Simulation summary

MgS (magnesium sulfide) (#156)
functional: hybrid DFT (HSE06)
computed band gap: 4.53 eV